Calculated properties

Task: estimate the DFT (PBE) result for a neutral Pt vacancy in PtSiS (P213) (24-atom cell).
Answer: mean outward relaxation of the nearest neighbours around the defect 0.024 Å and maximum displacement of a host atom from its unrelaxed position 0.076 Å

Q: What does DFT (PBE) give for Ti$_{2}$Pd$_{3}$(001) surface (Cmcm, no. 63) (slab thickness = 6.8 Å)?
A: The near-Fermi-level density of states (DOS, window half-width ≈ 0.2 eV) is 0.980 states/eV per atom.

Q: What does DFT (r2SCAN) give for beta-nickel hydride(110) surface (slab thickness = 11.7 Å)?
A: The surface formation energy is 1.77 J/m².

Task: estimate the DFT (LDA) result for RhCo (R-3m).
Answer: total magnetic moment per atom 0.82 μB/atom

Q: What does vdW-DF give for a freestanding sheet of molybdenum diselenide (MoSe$_{2}$) (P2$_{1}$/m, no. 11) (number of layers: 1) (remark: doubtful: the k-mesh, or the interpolation on it, may be too coarse)?
A: The electron work function is 5.18 eV.
Measurements on MoSe2 (phase not stated) find a work function of 4.3 eV (n-type, exfoliated monolayer on graphene/SiC, Kelvin probe microscopy).

Q: What does DFT (PBEsol) give for a neutral Fe vacancy (next to 3 Co, 10 Fe and 1 Pt) in PtCoFe6 (R-3m) (32-atom cell)?
A: The mean outward relaxation of the nearest neighbours around the defect is -0.021 Å and the maximum displacement of a host atom from its unrelaxed position is 0.113 Å.

Task: estimate the DFT (LDA) result for Cs2CdSeSO6 (R3m).
Answer: volume 17.3 Å³/atom

Q: What does r2SCAN+D3(BJ) give for a sheet of Hf4ZrSe10 (C2/m) (2 layers)?
A: The average nearest-neighbour interatomic distance is 2.665 Å, the vertical distance between the top and bottom atoms is 9.340 Å and the mean interlayer distance is 6.220 Å.

Task: estimate the DFT (r2SCAN) result for the (11-20) surface of Cs2PtC2 (P-3m1) (5.8 Å film).
Answer: surface formation energy 0.21 J/m²

Q: What does DFT (PBEsol) give for CdHgZn$_{2}$Te$_{4}$ (I$\bar{4}$, no. 82)?
A: The unit-cell parameter a is 6.302 Å and the lattice parameter c is 12.47 Å.

Task: estimate the DFT (PBEsol) result for ThHfPd6 (P63/mmc).
Answer: volume 16.7 Å³/atom

Task: estimate the DFT (r2SCAN) result for Sr2HfSiO6 (Fm-3m).
Answer: heat of formation -3.38 eV/atom